Calculated properties

monoclinic ordered Ge₀.₇₅Si₀.₂₅O₂ [P2/m, #10], ε_biax = -1% in the (100) plane by revTPSS -> hole effective mass (harmonic mean over directions) 1.317 m₀, elastic strain energy 2.508 meV atom⁻¹, direction-averaged in-plane stress σ_ip (positive for tension) -4.095 GPa
Si3Ge3N8 [Cc], +3.6% shear strain between [001] and [010] by PBEsol (remark: doubtful) -> hole effective mass (harmonic mean over directions) 1.487 m₀
monoclinic ZrTi₂GeO₈ [P2, #3] by GLLB-SC (remark: doubtful) -> hole effective mass (harmonic mean over directions) 4.081 m₀
α-NaAlO₂, ε_biax = -1.2% in the (0001) plane by PBE+D3 (remark: doubtful) -> hole effective mass (harmonic mean over directions) 1.032 m₀
Hf3TiO8 [Immm], +1.5% biaxial strain in the (001) plane by PBEsol -> hole effective mass (harmonic mean over directions) 1.961 m₀, direction-averaged in-plane stress σ_ip (positive for tension) 8.498 GPa
tetragonal ZrWO₅ [I4mm, #107] by PBEsol (remark: doubtful) -> hole effective mass (harmonic mean over directions) 1.561 m₀
trigonal ordered MoS₁.₂₅Se₀.₇₅ [P3m1, #156], ε_biax = +2.4% in the (0001) plane, all other strains zero by PBE+D3(BJ) (remark: doubtful: the gap is so narrow that the bands may be inverted) -> hole effective mass (harmonic mean over directions) 0.802 m₀
MgCdZn4O6 [P3m1] by PBEsol -> hole effective mass (harmonic mean over directions) 0.545 m₀
GaAl3S6 [R3] by RPBE -> hole effective mass (harmonic mean over directions) 0.673 m₀
cubic Sn₂ZrPbO₆ [Fm3̄m, #225] by PBE -> hole effective mass (harmonic mean over directions) 0.474 m₀
cubic FePb₂TaO₆ [Fm3̄m, #225] by PBE (remark: doubtful) -> hole effective mass (harmonic mean over directions) 0.695 m₀
monoclinic SnWO₅ [Pm, #6], ε_biax = +0.75% in the (001) plane by PBEsol (remark: doubtful: the gap is so narrow that the bands may be inverted) -> hole effective mass (harmonic mean over directions) 2.117 m₀
orthorhombic GeSi₂O₆ [C222, #21], ε_biax = +2% in the (100) plane by PBEsol (remark: doubtful) -> hole effective mass (harmonic mean over directions) 2.629 m₀
cubic CsNaMnH₆ [F4̄3m, #216] by PBEsol (remark: doubtful) -> hole effective mass (harmonic mean over directions) 1.594 m₀
ordered GeS₀.₅Se₀.₅, two-dimensional crystal by PBEsol -> hole effective mass (harmonic mean over directions) 0.169 m₀
trigonal ScFeAl₂O₆ [P3̄m1, #164] by rSCAN (remark: not the ground state; doubtful) -> hole effective mass (harmonic mean over directions) 2.612 m₀
tetragonal ordered MgS₀.₅Te₀.₅ [P4/mmm, #123], at p = 8 GPa by GLLB-SC (remark: doubtful) -> hole effective mass (harmonic mean over directions) 0.409 m₀
tetragonal Sr₂MgWO₆ [I4/m, #87], at p = 20 GPa by PBEsol (remark: doubtful) -> hole effective mass (harmonic mean over directions) 2.109 m₀
ordered GaSe₀.₅S₀.₅, two-dimensional crystal, biaxial in-plane strain ε = +1% by r2SCAN (remark: doubtful) -> hole effective mass (harmonic mean over directions) 3.117 m₀
monoclinic LiBO₂ [P2₁/c, #14], -2.25% axial strain in the [001] direction by revTPSS (remark: doubtful) -> hole effective mass (harmonic mean over directions) 2.018 m₀
trigonal SnSi₅C₆ [P3m1, #156], ε_biax = -3.6% in the (101̄0) plane, all other strains zero by PBEsol (remark: doubtful: the gap is so narrow that the bands may be inverted) -> hole effective mass (harmonic mean over directions) 0.627 m₀
monoclinic Zn₈S₂Se₃Te₃ [Pm, #6], ε_biax = -4.5% in the (001) plane by GLLB-SC -> hole effective mass (harmonic mean over directions) 0.281 m₀
tetragonal GaPO₄ [I4̄, #82], +3.6% [110] uniaxial strain, lateral dimensions fixed by rSCAN (remark: doubtful) -> hole effective mass (harmonic mean over directions) 5.303 m₀
2H-CuScO2 [P63/mmc], -3% biaxial strain in the (0001) plane by PBEsol (remark: doubtful) -> hole effective mass (harmonic mean over directions) 1.566 m₀, direction-averaged in-plane stress σ_ip (positive for tension) -7.601 GPa
tetragonal Al₂TaNbO₈ [I4̄, #82] by LAK (remark: doubtful) -> hole effective mass (harmonic mean over directions) 1.071 m₀
AgLiNb2O6 [R3] by optB88-vdW (remark: doubtful) -> hole effective mass (harmonic mean over directions) 2.033 m₀
hexagonal B₂NP [P6̄m2, #187] by vdW-DF (remark: doubtful) -> hole effective mass (harmonic mean over directions) 0.160 m₀
rock-salt SrTe, ε_biax = +0.8% in the (001) plane by LDA -> hole effective mass (harmonic mean over directions) 0.314 m₀, elastic strain energy 1.354 meV atom⁻¹, direction-averaged in-plane stress σ_ip (positive for tension) 0.797 GPa
tetragonal La₃Ti₂N₃O₄ [I4̄m2, #119], ε_biax = -3% in the (001) plane by PBEsol -> hole effective mass (harmonic mean over directions) 0.649 m₀, elastic strain energy 24.89 meV atom⁻¹, direction-averaged in-plane stress σ_ip (positive for tension) -10.28 GPa
W4Se5Te3 [P3m1], -0.5% uniaxial strain along [1-100] by PBE+D3(BJ) -> hole effective mass (harmonic mean over directions) 1.018 m₀, elastic strain energy 0.343 meV atom⁻¹, uniaxial stress σ (positive in tension) -0.906 GPa
ZrSnS₄, two-dimensional crystal, biaxial in-plane strain ε = +1% by PBEsol (remark: doubtful: the gap is so narrow that the bands may be inverted) -> hole effective mass (harmonic mean over directions) 0.332 m₀
trigonal Na₂PdC₂ [P3̄m1, #164], ε_biax = -2% in the (0001) plane by PBEsol (remark: doubtful) -> hole effective mass (harmonic mean over directions) 0.759 m₀